Computed values

Formula, Symmetry, System, Functional, Remark, Result
Ag2Ca, "P6/mmm, hexagonal", -, HSE03, -, DOS within ~0.2 eV of E_F 0.335 states/eV per atom; average v_F 8.918 10⁵ m/s
In2Ni2Co2CdMg, "P-4m2, tetragonal", under 8 GPa, HSE06, -, DOS within ~0.2 eV of E_F 0.292 states/eV per atom; spin polarization ratio near the Fermi energy -15.22 %; maximum site-projected spin moment 1.775 μB
Ni2RuGe4, "R-3m, rhombohedral", -, r²SCAN, -, DOS within ~0.2 eV of E_F 0.485 states/eV per atom
Al2MgN, "P6_3/mmc, hexagonal", -, PBEsol, doubtful, DOS within ~0.2 eV of E_F 0.237 states/eV per atom
Cu5Ni, "Cmmm, orthorhombic", under 5 GPa, r²SCAN, -, DOS within ~0.2 eV of E_F 0.355 states/eV per atom; polycrystalline shear modulus in the Voigt-Reuss-Hill approximation 68.81 GPa; isotropic Young's modulus in the Voigt–Reuss–Hill (VRH) scheme 185.1 GPa; ν_H 0.345; polycrystalline longitudinal sound velocity 5.521 km/s; polycrystalline transverse sound velocity 2.687 km/s
Zr3In, P63/mmc, on the lattice of Ti3In, PBEsol, -, DOS within ~0.2 eV of E_F 0.784 states/eV per atom
Sc2InP, R-3m, -, LDA, -, DOS within ~0.2 eV of E_F 0.571 states/eV per atom; average v_F 4.188 10⁵ m/s
Ga3Ag2Ba, "P6/mmm, hexagonal", -, PBEsol, -, DOS within ~0.2 eV of E_F 0.333 states/eV per atom